compound  space group  case  theory  remark  result
full-Heusler SnNi2Hf  Fm-3m  -  PBEsol+DMFT  -  long-time d-shell moment in the paramagnet (maximum over sites) 0.056 μ_B; largest instantaneous d-shell magnetic moment 0.969 μ_B; mass enhancement factor 1.196
Fe5Si  P4/mmm  -  PBEsol+DMFT  -  long-time d-shell moment in the paramagnet (maximum over sites) 2.186 μ_B; largest instantaneous d-shell magnetic moment 2.545 μ_B
FeNb2O6  P42/mnm  -  PBEsol+DMFT  -  long-time d-shell moment in the paramagnet (maximum over sites) 3.833 μ_B; largest instantaneous d-shell magnetic moment 3.863 μ_B
post-perovskite Fe2O3  Cmcm  (001) plane strained biaxially by -2.4%, remaining dimensions unchanged  PBEsol+DMFT  -  long-time d-shell moment in the paramagnet (maximum over sites) 4.716 μ_B; largest instantaneous d-shell magnetic moment 4.742 μ_B
Ni3Co  I4/mmm  -  PBEsol+DMFT  -  long-time d-shell moment in the paramagnet (maximum over sites) 1.374 μ_B; largest instantaneous d-shell magnetic moment 1.783 μ_B; mass enhancement factor 2.900
RhIr3  I4/mmm  -  PBEsol+DMFT  -  long-time d-shell moment in the paramagnet (maximum over sites) 0.083 μ_B; largest instantaneous d-shell magnetic moment 1.282 μ_B; mass enhancement factor 1.047
PtIrNi6  P4/mmm  -  PBEsol+DMFT  -  long-time d-shell moment in the paramagnet (maximum over sites) 0.285 μ_B; largest instantaneous d-shell magnetic moment 1.063 μ_B; mass enhancement factor 1.688
CrGa2TeO8  Cmmm  (001)-plane biaxial strain: +2.4%  PBEsol+DMFT  -  long-time d-shell moment in the paramagnet (maximum over sites) 2.041 μ_B; largest instantaneous d-shell magnetic moment 2.373 μ_B
VNbTi2O8  P2/m  -  PBEsol+DMFT  -  long-time d-shell moment in the paramagnet (maximum over sites) 1.895 μ_B; largest instantaneous d-shell magnetic moment 2.154 μ_B
Rh2CoSe4  C2/m  under +1.8% shear between [001] and [010]  PBEsol+DMFT  -  long-time d-shell moment in the paramagnet (maximum over sites) 0.510 μ_B; largest instantaneous d-shell magnetic moment 1.461 μ_B; mass enhancement factor 1.431
V2TaS4Se2  P3m1  -  PBEsol+DMFT  -  long-time d-shell moment in the paramagnet (maximum over sites) 0.559 μ_B; largest instantaneous d-shell magnetic moment 1.833 μ_B; mass enhancement factor 1.429
AlIrTcTa  P-43m  -  PBEsol+DMFT  -  long-time d-shell moment in the paramagnet (maximum over sites) 0.000 μ_B; largest instantaneous d-shell magnetic moment 1.592 μ_B; mass enhancement factor 1.029
Pd7VGe2  I4/mmm  -  PBEsol+DMFT  -  long-time d-shell moment in the paramagnet (maximum over sites) 2.060 μ_B; largest instantaneous d-shell magnetic moment 2.595 μ_B
Ru2Pt4CoCu  C222  -  PBEsol+DMFT  -  long-time d-shell moment in the paramagnet (maximum over sites) 0.888 μ_B; largest instantaneous d-shell magnetic moment 1.674 μ_B; mass enhancement factor 1.588
PbCo4Sc5  P4/mmm  -  PBEsol+DMFT  -  long-time d-shell moment in the paramagnet (maximum over sites) 0.230 μ_B; largest instantaneous d-shell magnetic moment 1.419 μ_B; mass enhancement factor 1.328
GaCoRuTa  F-43m  (111)-plane biaxial strain: -2%  PBEsol+DMFT  -  long-time d-shell moment in the paramagnet (maximum over sites) 0.521 μ_B; largest instantaneous d-shell magnetic moment 1.475 μ_B; mass enhancement factor 1.665
AlFe2B2  Cmmm  +2.4% strain applied along the [100] axis  PBEsol+DMFT  -  long-time d-shell moment in the paramagnet (maximum over sites) 0.737 μ_B; largest instantaneous d-shell magnetic moment 1.800 μ_B; mass enhancement factor 2.246
Bi2RuScO6  P4/mmm  on the lattice of Bi2RuFeO6  PBEsol+DMFT  -  long-time d-shell moment in the paramagnet (maximum over sites) 0.628 μ_B; largest instantaneous d-shell magnetic moment 1.450 μ_B; mass enhancement factor 1.752
Ta2CuLaO7Cl  P4/mmm  -  PBEsol+DMFT  -  long-time d-shell moment in the paramagnet (maximum over sites) 0.868 μ_B; largest instantaneous d-shell magnetic moment 0.947 μ_B
CrMo2HfN4  P-6m2  P-6m2 ordering, 14% unlike pairs  PBEsol+DMFT  -  long-time d-shell moment in the paramagnet (maximum over sites) 2.039 μ_B; largest instantaneous d-shell magnetic moment 2.545 μ_B
Ga2MnSbO8  Cmmm  at a pressure of 5 GPa  PBEsol+DMFT  -  long-time d-shell moment in the paramagnet (maximum over sites) 2.257 μ_B; largest instantaneous d-shell magnetic moment 2.664 μ_B; mass enhancement factor 1.910
AgCuSe3  C2  -  PBEsol+DMFT  -  long-time d-shell moment in the paramagnet (maximum over sites) 0.007 μ_B; largest instantaneous d-shell magnetic moment 0.308 μ_B; mass enhancement factor 1.000
TiZr2CN2  P3m1  under +2.4% shear between [0001] and [1-100]  PBEsol+DMFT  -  long-time d-shell moment in the paramagnet (maximum over sites) 0.074 μ_B; largest instantaneous d-shell magnetic moment 1.443 μ_B; mass enhancement factor 1.050
MoCo4Pt  F-43m  +3% biaxial strain in the (001) plane  PBEsol+DMFT  -  long-time d-shell moment in the paramagnet (maximum over sites) 0.547 μ_B; largest instantaneous d-shell magnetic moment 1.810 μ_B; mass enhancement factor 1.766
α-MnMoO4-type VCrO4  -  at a pressure of 1.5 GPa  PBEsol+DMFT  -  long-time d-shell moment in the paramagnet (maximum over sites) 2.865 μ_B; largest instantaneous d-shell magnetic moment 3.027 μ_B
Pd3Hf5  P4/mmm  -  PBEsol+DMFT  -  long-time d-shell moment in the paramagnet (maximum over sites) 0.034 μ_B; largest instantaneous d-shell magnetic moment 0.817 μ_B; mass enhancement factor 1.008
Ag2PdO  Cmcm  -  PBEsol+DMFT  -  long-time d-shell moment in the paramagnet (maximum over sites) 0.053 μ_B; largest instantaneous d-shell magnetic moment 0.841 μ_B; mass enhancement factor 1.073
Cu2NiCo2  C2/m  -  PBEsol+DMFT  -  long-time d-shell moment in the paramagnet (maximum over sites) 1.007 μ_B; largest instantaneous d-shell magnetic moment 1.643 μ_B; mass enhancement factor 2.628
MnMgSi  P4/nmm  +1.2% strain applied along the [001] axis  PBEsol+DMFT  -  long-time d-shell moment in the paramagnet (maximum over sites) 1.779 μ_B; largest instantaneous d-shell magnetic moment 2.498 μ_B
Ca2MgRhO6  R-3  -3.6% biaxial strain in the (0001) plane  PBEsol+DMFT  not the ground state  long-time d-shell moment in the paramagnet (maximum over sites) 1.180 μ_B; largest instantaneous d-shell magnetic moment 1.876 μ_B
Au5Fe2Si  Pbam  -  PBEsol+DMFT  not the ground state  long-time d-shell moment in the paramagnet (maximum over sites) 2.798 μ_B; largest instantaneous d-shell magnetic moment 2.885 μ_B
PtFe7  P4/mmm  -  PBEsol+DMFT  -  long-time d-shell moment in the paramagnet (maximum over sites) 2.072 μ_B; largest instantaneous d-shell magnetic moment 2.516 μ_B